DFT results

Y₂Ga₃ScN₆ in C2 was studied in AM05 (remark: doubtful: it includes the strain energy of another functional's geometry), where its Y₅ScN₆–Ga₅ScN₆ mixing energy (C2/m endmembers as reference) equals 87.60 meV/atom.